Computed values

Calculations on the initial uptake of MoCl5 after the inhibitor aniline (100 Pa; a full layer wherever it stays) on bare WC(0001), ending in W versus amorphous SiO2 with 4.1 OH per nm² (precursor pressure of 10 Pa) with transition-state theory on rev-vdW-DF2//r2SCAN+rVV10 (no better than guessing on published processes) (remark: this method missed its lab check on sticking probabilities; first steps on ideal surfaces, not a film's selectivity; one patch of a glass that a learned potential made; the slab has a lower form; this approach missed its lab check on selectivity; uptake on SiO2 may be too low; uptake on WC(0001) is rough) yield a log10 of the uptake rate on WC(0001) over that on SiO2 (250 °C) of 2, a log10 of the uptake rate on WC(0001) over that on SiO2 (400 °C) of 2.5 and a log10 of the uptake rate on WC(0001) over that on SiO2 (550 °C) of 2.7.